Calculated properties

Q: What does r2SCAN+rVV10 give for SbO₂(OH)·H₂O [No. 7]?
A: The cell volume per atom is 8.4 A^3/atom.

Q: What does PBEsol give for the (10-11) surface of PdPt3Bi4 [P-3m1]?
A: The workfunction is 4.20 eV.